DFT results

crystal & space group & system & theory & remark & result & experiment \\
\hline
CuAu-ordered GaSb0.5As0.5 & - & - & MACE-MPA-0 (machine-learned potential) & - & volume 26.7 Å³ per atom & - \\
Sr2PbAl3Ge3H3 & R3 & - & PBEsol & - & bulk modulus 52 GPa & - \\
TiS2 (titanium(IV) sulfide) & P6_3/mmc & atomically thin sheet, 3-layer stack & PBE+D3(BJ) & - & electron affinity 6.16 eV & - \\
Bi2Nb2TeSe7 & Pm & - & PBE+D3(BJ) & - & density 6.786 g/cm³; mean distance to the nearest neighbour 2.634 Å; lattice constant a 7.056 Å; lattice constant b 3.678 Å; lattice constant c 12.11 Å; β of the conventional cell 90.08 ° & - \\
fluorite-type CoSi2 & Fm-3m & (111) surface, 12.2 Å film & PBEsol & - & work function 5.05 eV & CoSi2 (Fm-3m): work function = 4.62 eV (polycrystal) \\
TiSiO4 (titanium orthosilicate) & Cmmm & (100) face, 6.3 Å thick film & PBEsol & - & electron affinity 4.67 eV & - \\
fluorite-type magnesium fluoride & - & - & PBEsol & - & mean electronic relative permittivity 2.163; long-wavelength refractive index (mean over directions) 1.471; birefringence (extraordinary less ordinary index) 0.000 & MgF2 (P42/mnm): refractive index = 1.389 (polycrystal, at 587.6 nm, hot-pressed, Irtran 1), size of the birefringence = 0.012 (single crystal, green light, optically positive); MgF2 (rutile, P42/mnm): electronic permittivity = 1.9 \\
L12 Ni3Fe(111) & - & 8.1 Å thick film & PET-OMat-S (machine-learned potential) & - & surface energy 2.09 J/m² & - \\
RhNiAs(100) & P4/nmm & 5.3 Å thick film & PBEsol & - & surface energy 1.76 J/m² & - \\
chalcopyrite silver thiogallate & - & - & rSCAN & doubtful: it includes the strain energy of another functional's geometry & formation energy -0.65 eV per atom & formation enthalpy = -302.8 kJ/mol (298 K, EMF) \\
diamond (carbon) & - & (111) face, film thickness: 12.3 Å, termination: H & LDA & - & ionization potential 3.77 eV & - \\
Bi2SbGaTe6 & Cm & atomically thin sheet, 1-layer & PET-OMat-S (machine-learned potential) & doubtful: it includes the strain energy of another functional's geometry & formation energy -0.17 eV per atom & - \\
ordered Mg0.5Zn0.5F2 & I4_1md & - & r2SCAN+D4 & doubtful & hole mass (harmonic mean over directions) 2.938 m_e & - \\
α-silver difluoride & Pbca & atomically thin sheet, 2-layer stack & revPBE+D3(BJ) & - & density of states within about 0.2 eV of the Fermi level 0.619 states/eV per atom & - \\
MoW3Pt6Au6 & I4mm & - & MACE-MPA-0 (machine-learned potential) & - & shear modulus (Hill average) 46.82 GPa; Young's modulus (Hill average) 130.2 GPa; highest zone-centre vibration of the computed cell 159.6 cm⁻¹ & - \\
TiSnSe4 & P2_1/m & atomically thin sheet, 2-layer stack & PBE+D3(BJ) & - & cleavage energy 0.43 J/m² & - \\
C15 NbCr2 & - & neutral V_Nb center, cell size N_atoms = 24 & PBEsol & doubtful: the average over energy may be far from the value at the Fermi level itself, and can even change the other way & density of states within about 0.4 eV of the Fermi level 0.909 states/eV per atom & - \\
TiBrCl(100) & P4/nmm & 11.0 Å thick film & WC & - & net magnetic moment 0.67 μB per atom & - \\
wurtzite magnesia & - & neutral V_Mg center, cell size N_atoms = 48 & optB88-vdW & - & net spin moment of the cell 2 μB; largest spin moment on one atom 0.431 μB & - \\
ZrTiCoSi2(100) & I-4m2 & 3.8 Å thick film & r²SCAN & doubtful & work function 3.62 eV & - \\
PbCd5SeS4Te & Cm & - & PBEsol & - & formation energy -0.49 eV per atom & - \\
SrPd2As2 & P4/nmm & (100) surface, 6.7 Å film & optB86b-vdW & - & work function 4.20 eV & - \\
bct indium(110) & - & 4.9 Å thick film & MACE-MPA-0 (machine-learned potential) & doubtful & surface energy 0.41 J/m² & In (I4/mmm): mean surface energy = 0.674 J/m² (high temperature, near melting point) \\
ordered In0.5Al1.5O3 & R3 & neutral V_Al center (site 2 of 3), relative to the pure elements, supercell of 40 atoms & MACE-MPA-0 (machine-learned potential) & - & formation energy 10.56 eV & - \\
ordered Mg0.6Zn0.4O & I4/mmm & - & PBE+D4 & - & calculated widest gap near the Fermi level 2.230 eV; calculated gap between filled and empty levels 2.230 eV & - \\
anatase titania(110) & - & 5.4 Å thick film & PBE & - & calculated smallest direct gap 2.840 eV & bulk TiO2 (anatase, I41/amd): smallest direct gap = 3.5 eV \\
CdZnSeTe(11-20) & R3m & 12.7 Å thick film & PBE & - & electron affinity 3.94 eV & - \\
Ta3Nb2CrN6 & P3 & - & PBE & - & net magnetic moment 0.10 μB per atom & - \\
Ti3Ag(111) & Pm-3m & 11.7 Å thick film & r²SCAN & - & work function 4.23 eV & - \\
Mg5Zn3 & Amm2 & - & PBEsol & - & density of states within about 0.4 eV of the Fermi level 0.304 states/eV per atom & - \\
TiRuV2O6 & R3 & - & revPBE & - & density of states within about 0.4 eV of the Fermi level 0.471 states/eV per atom; spin polarisation near the Fermi level 78.84 %; largest spin moment on one atom 1.726 μB & - \\
MgAl(001) & Fd-3m & 4.2 Å thick film & PET-MAD-S 1.6 (machine-learned potential) & - & surface energy 0.90 J/m² & - \\